## AlAs(110) surface, 12.1 Å film
PBE0@PBE results
electron affinity: 3.77 eV
observed: AlAs (F-43m): electron affinity = 3.5 eV (approximate value)

## orthorhombic MgHg2SSe2(100) surface (No. 36), 12.7 Å film
LDA results
electron affinity: 4.88 eV